Calculated properties

gaseous ScCl3(PMe3), name: trichloro(trimethylphosphine)scandium by ωB97M-V//ωB97X-D3(BJ) => √⟨r²⟩ of the orbital emptied upon vertical ionization 2.1 angstrom